gold(II) fluoride (space group Cmce, #64), ultrathin sheet, 2L; r2SCAN+D4; calculated bandgap: 0.00 eV
Ba3 Cl2 Sn1 (001) (space group Immm, #71), 13.7 Å thick; DFT-HSE06; calculated bandgap: 0.49 eV